Calculated properties

Crystal  System  Theory  Remark  Average a-axis polar displacement of magnesium atoms [angstrom]  avg. Mg polar shift ∥ b [angstrom]  Site-averaged Mg polar displacement δ<sub>c</sub> [angstrom]  Ionic polarization P<sub>ion</sub> (nominal charges) [μC cm⁻²]
rs-MgO (16-f.u. supercell, 8 Mg replaced with Be)  zero-stress geometry in P1, lowest-energy atomic arrangement found, axes chosen so that a<sub>pc</sub> ≤ b<sub>pc</sub> ≤ c<sub>pc</sub>  PBEsol  not checked against measurements; the rock-salt cell is probably only metastable; the rock-salt cell is far from its ideal form; includes local shifts around the defects  0.033  0.084  0.176  36.1
rs-MgO (16-f.u. supercell, 1 Mg replaced with Be)  (111) film at +1% biaxial strain, space group Cm, pseudocubic axes a ≤ b ≤ c  LDA  not checked against measurements; includes local shifts around the defects  0.017  0.017  0.017  11.3
rs-MgO (16-f.u. supercell, 4 Mg replaced with Be)  single SQS, (111) film under +2% biaxial strain, space group P1, pseudocubic axes a ≤ b ≤ c  LDA  not checked against measurements; for one orientation of the dopants; includes local shifts around the defects  0.048  0.054  0.072  52.8